DFT results

According to r2SCAN, the (101) face of tetragonal Ga4V2Hf in No. 139 (12.0 Å film) has a density of states within about 0.2 eV of the Fermi energy of 0.573 states/eV per atom.
At the r²SCAN+SOC level, hexagonal Sn3Rh2IrSc3 in No. 189 shows a density of states within about 0.2 eV of the Fermi energy of 0.611 states/eV per atom.